First-principles data

Within DFT (PBEsol), the (110) surface of GdYN2 (P4/mmm) (7.3 Å film) is found to have a γ_surf of 1.1 J/m2.